First-principles data

Formula; Symmetry; Theory; Result
tetragonal NbVO5; P4/n, #85; DFT-r2SCAN; ΔEf -2.71 eV/atom
tetragonal Ti5Pd25Te8; I4/m, #87; DFT-PBEsol; "density 8.83 g/cm³; energy relative to the most stable decomposition products 68 meV atom⁻¹; DOS at the Fermi level 0.41 per eV per atom"
NaMgAl13Te20; P1; DD-RSH-CAM with spin-orbit coupling; computed excess of the smallest direct bandgap over the fundamental bandgap at the DD-RSH-CAM level 0.07 eV
tetragonal LaPd4Al; P4/mmm, #123; DFT-r2SCAN; "density 9.54 g/cm³; energy relative to the most stable decomposition products 4 meV atom⁻¹; cohesive energy (E_coh) 4.87 eV/atom; DOS at the Fermi level 0.20 per eV per atom"
tetragonal Mn3TiN4; P4/mmm, #123; DFT-r2SCAN; "density 5.96 g/cm³; energy relative to the most stable decomposition products 20 meV atom⁻¹; cohesive energy (E_coh) 5.10 eV/atom; DOS at the Fermi level 0.40 per eV per atom"
dimorphite (tetraarsenic trisulfide); -; DFT-r2SCAN; ΔEf -0.14 eV/atom
Ba3La13Bi12; R3; r²SCAN+rVV10; "maximum local moment m_max 0.32 μ_B; magnetization 0.10 T; magnitude of the spin polarisation of the Fermi-level density of states 59 %; E(lowest non-FM order) − E(FM) 22 meV per magnetic atom"
Ti3W2O12; C2/m; r²SCAN+U; "G 75 GPa; elastic modulus (E) 199 GPa"